## SrZnSb2 in P4/nmm
r²SCAN+rVV10 results
net spin moment: 0.0 μB per atom

## TlCaF3 in R3c
r2SCAN results
E$_{f}$: -3.3 eV per atom

## IrPTe in Pbca, #61
a fit to the RPA's screening (on r²SCAN's bands) results
inverse screening length: 1.41 Å⁻¹

## SrSiF6 in R-3m
r2SCAN results
volume per atom: 12 Å3/atom